compound	symmetry	system	functional	remark	result
NbCr	Pm-3m, #221	(110) surface, slab thickness = 6.5 Å	HSE06 hybrid DFT	-	magnetization M 0.9 Bohr magnetons per atom
Cd2Hg3STe4	Cm, #8	neutral V_Cd (next to 3 S and 1 Te), 30-atom simulation cell, with respect to the elemental phases	PET-MAD-S 1.6 (machine-learned potential)	-	formation enthalpy 2.6 eV
ordered ZnS0.75Te0.25	R3m, #160	(11-20) surface, slab thickness = 9.8 Å	HSE06 hybrid DFT	-	theoretical smallest valence-to-conduction band gap at the same k-point 2.497 eV
Rh6NiAl5	Cmmm, #65	-	HISS	-	magnetization M 0.1 Bohr magnetons per atom
TaRh2Zn	I4/mmm, #139	(100) surface, slab thickness = 4.1 Å	BLYP	-	average DOS within approximately ±0.2 eV of the Fermi level 0.841 states/eV per atom
monoclinic ZnAs2	-	Ga_Zn (site 1 of 2), substitution level 1/16	r²SCAN+D3(BJ)+SOC	doubtful: it includes the strain energy of another functional's geometry	energy of substitution 0.4 eV
NbW2	P-3m1, #164	-	HSE06 hybrid DFT	-	theoretical band gap Eg 0.0 eV
AlB3As4	R3m, #160	(11-20) surface, slab thickness = 8.7 Å	r2SCAN meta-GGA	-	IP 5.2 eV